DFT results

crystal; case; theory; remark; trap energy ET − EV for the -1/-2 transition, with respect to the a-InGa3Zn2O8 valence band [eV]
interstitial O near the a-Al2O3/a-InGa3Zn2O8 interface; 1.6 Å deep in the amorphous InGa3Zn2O8 measured from interface #2, number of bonds: 1 to O for charge +2 e, 2 to Ga and 1 to Zn for charge -2 e; TASK; "one site in one model; a metastable level in HSE06; the glass itself may hold the carrier; includes a wider rearrangement of the stack; the same calculation in HSE06 missed its lab check"; 0.50